- AlGa4PSb4 (R3m, No. 160): DFT (PBEsol) density of electronic states g(E) within roughly 0.2 eV on either side of the Fermi level 0.039 states/eV per atom, Voigt–Reuss–Hill shear modulus 31.50 GPa, modulus of elasticity (Hill average) 79.54 GPa, elastic constant C11 100.9 GPa, elastic constant C12 35.64 GPa, elastic constant C13 29.17 GPa
- Ag2LaY (Fm-3m, No. 225), (1 1 0) face, 10.4 Å slab: hybrid DFT (HSE06) density of electronic states g(E) within roughly 0.2 eV on either side of the Fermi level 0.821 states/eV per atom
- Ca5Pd4Ag (P4/mmm): r2SCAN+SOC density of electronic states g(E) within roughly 0.2 eV on either side of the Fermi level 0.315 states/eV per atom
- Hf2Ir3Mg (P4/mmm, No. 123), (1 0 1) face, 6.0 Å slab: DFT (LDA) density of electronic states g(E) within roughly 0.2 eV on either side of the Fermi level 0.622 states/eV per atom
- AlRh2Ta (P4/mmm, No. 123), (1 1 0) face, 10.2 Å slab: DFT (LDA) density of electronic states g(E) within roughly 0.2 eV on either side of the Fermi level 0.680 states/eV per atom
- CuGaLaPd (R3m, No. 160): DFT (r2SCAN) density of electronic states g(E) within roughly 0.2 eV on either side of the Fermi level 0.629 states/eV per atom, mean magnitude of the group velocity on the Fermi surface 4.503 10⁵ m/s
- AlPd2 (Pnma, No. 62), (0 0 1) face, 7.8 Å slab: r2SCAN+rVV10 density of electronic states g(E) within roughly 0.2 eV on either side of the Fermi level 0.344 states/eV per atom
- L21 GeMn2Ti, (1 1 0) face, 6.1 Å slab: DFT (r2SCAN) (remark: doubtful) density of electronic states g(E) within roughly 0.2 eV on either side of the Fermi level 0.619 states/eV per atom, spin polarization near EF -27.52 %, largest local spin magnetic moment μ_spin 2.975 μB
- Sc4Ru3Fe (I4/mmm), (100) surface, 11.2 Å film: r2SCAN+rVV10 density of electronic states g(E) within roughly 0.2 eV on either side of the Fermi level 0.617 states/eV per atom, largest local spin magnetic moment μ_spin 3.154 μB
- AlAsInSb (Pmmn, No. 59), (1 0 0) face, 7.5 Å slab: DFT (LDA) (remark: doubtful) density of electronic states g(E) within roughly 0.2 eV on either side of the Fermi level 0.456 states/eV per atom
- MgZn2 (C2/c, No. 15), (0 0 1) face, 12.1 Å slab: DFT (PBEsol) density of electronic states g(E) within roughly 0.2 eV on either side of the Fermi level 0.271 states/eV per atom
- BaSrPdGa (R3m), (11-20) surface, 6.7 Å film: rev-vdW-DF2 density of electronic states g(E) within roughly 0.2 eV on either side of the Fermi level 0.986 states/eV per atom
- MgNi2Zr, (010)-oriented slab, thickness: approx. 10 Å, indexing: ordered cell, substitution: In for outermost Mg: HSE12s density of electronic states g(E) within roughly 0.2 eV on either side of the Fermi level 0.549 states/eV per atom
- In2Rh (Fm-3m, No. 225), (1 1 1) face, 7.2 Å slab: DFT (LDA) density of electronic states g(E) within roughly 0.2 eV on either side of the Fermi level 0.626 states/eV per atom
- Ag4LaMg5 (P4/mmm, No. 123), (1 1 0) face, 9.3 Å slab: DFT (PBEsol) density of electronic states g(E) within roughly 0.2 eV on either side of the Fermi level 0.557 states/eV per atom
- MnSi2, (001)-oriented slab, thickness: approx. 15 Å: DFT (PBEsol) density of electronic states g(E) within roughly 0.2 eV on either side of the Fermi level 0.519 states/eV per atom, spin polarization near EF 20.56 %, largest local spin magnetic moment μ_spin 0.912 μB
- AlPd4Sc5, (101)-oriented slab, ~10 Å thick ({510} of the parent cubic lattice), outermost Pd replaced by Au: r2SCAN-L density of electronic states g(E) within roughly 0.2 eV on either side of the Fermi level 0.750 states/eV per atom
- AgS6Ti3 (R-3, No. 148), (11-20) face, 8.8 Å slab: DFT (PBEsol) density of electronic states g(E) within roughly 0.2 eV on either side of the Fermi level 0.364 states/eV per atom
- Ni2B (Fm-3m): OFR2 density of electronic states g(E) within roughly 0.2 eV on either side of the Fermi level 0.403 states/eV per atom, mean magnitude of the group velocity on the Fermi surface 5.232 10⁵ m/s
- ReS5SeW2 (Cm, No. 8), two-dimensional (2D) nanosheet, 1 monolayer: rev-vdW-DF2 density of electronic states g(E) within roughly 0.2 eV on either side of the Fermi level 0.469 states/eV per atom
- BaO2Y2 (I4/mmm, No. 139): v2-sregTM density of electronic states g(E) within roughly 0.2 eV on either side of the Fermi level 0.598 states/eV per atom
- ZrTaRu (I4mm), (100) surface, 11.1 Å film: OFR2 density of electronic states g(E) within roughly 0.2 eV on either side of the Fermi level 0.741 states/eV per atom
- Sc3Te4 (C2/m, No. 12), (1 1 0) face, 3.9 Å slab: SOGGA density of electronic states g(E) within roughly 0.2 eV on either side of the Fermi level 1.115 states/eV per atom
- RuIr3 (R-3m): optB86b-vdW density of electronic states g(E) within roughly 0.2 eV on either side of the Fermi level 0.930 states/eV per atom, mean magnitude of the group velocity on the Fermi surface 6.423 10⁵ m/s